First-principles data

- KTl3Ce2Se6 (C2/m): r²SCAN+rVV10 field gradient Vzz (K) 1.83 ×10²¹ V/m², field gradient's asymmetry (K) 0.69, quadrupole coupling size (K) 2.67 MHz, highest NQR line (K) 1.44 MHz
- Cs2KLuAs2 (Ibam): r²SCAN+rVV10 field gradient Vzz (As) 4.84 ×10²¹ V/m², field gradient's asymmetry (As) 0.13, quadrupole coupling size (As) 36.4 MHz, highest NQR line (As) 18.3 MHz